Crystal, Space group, System, Method, Remark, Result
Nb₂PtS₁₀Sn₂, "Cm, No. 8", -, r²SCAN+D3(BJ), -, mean atomic volume 22 Å³ per atom
OSc₄, "Cmce, No. 64", -, MACE-MPA-0 (machine-learned potential), without LO-TO splitting, highest optical phonon frequency at Γ 382 1/cm
AsSc₂, "P6̄2m, No. 189", -, r²SCAN+rVV10, -, calculated energy gap 0.0 eV
As₃Cd₂KMg₂, "R3̄m, No. 166", "(112̄0) surface, film thickness 11.0 Å", HSE, -, surface formation energy 0.5 J m⁻²